YMnGa in P4/nmm by r²SCAN => energy of formation -0.52 eV/atom
Cu2NiO2 in C2/c by r²SCAN+U => volume 12.5 Å³/atom
Sr2Th4H13 in P3m1 by r²SCAN => net moment 0.00 μB/atom
K4FeTe3 in Cc by r²SCAN => density 3.13 g/cm³, energy above competing phases 33 meV/atom, cohesive energy 2.82 eV/atom
NaZnFeO3 in Cc by r²SCAN => net moment 0.00 μB/atom
Tl2NiGeO5 in C2/m by r²SCAN+U => energy of formation -1.22 eV/atom
MnCoB4 in Pmn21 by r²SCAN => net moment 0.00 μB/atom
InHfSbS5 in Cm by r²SCAN+rVV10 => energy of formation -0.94 eV/atom
CaCeBiAuO6 in Pm by r²SCAN => net moment 0.00 μB/atom
Sr3Y2Si3 in P4/mbm by r²SCAN => volume 28.6 Å³/atom
Ti2O3(SO4) in I4/mcm by r²SCAN+rVV10 => energy of formation -2.39 eV/atom
Sr2TiF6 in Cmcm by r²SCAN+U (remark: the magnetic order is undecided) => largest atomic moment 1.53 μB, magnetisation 0.18 T, lead of parallel spins over the best other order -0.2 meV per magnetic atom